We ran PET-OMat-S (machine-learned potential) on ZrNbTa2Ge2 (P4mm) and found that its lowest Γ-point phonon frequency excluding acoustic modes (imaginary reported as negative) is 92.56 cm^-1.